First-principles data

Calculations on MnFePd2 (space group I-4m2) with PET-OMat-S (machine-learned potential) (remark: not the ground state) yield a GH of 44.80 GPa, an isotropic Young's modulus in the Voigt–Reuss–Hill (VRH) scheme of 119.6 GPa, a C11 of 169.9 GPa, a C12 of 145.0 GPa, a C13 of 86.99 GPa and a C33 of 138.5 GPa.